Simulation summary

formula  space group  functional  result
Fe2TaO5  P-1, No. 2  HSE06, on the structure from r²SCAN+U  electronic permittivity 5.11
Ta2IrB2 (111) surface  P4/mbm, No. 127  r2SCAN  work function 4.55 eV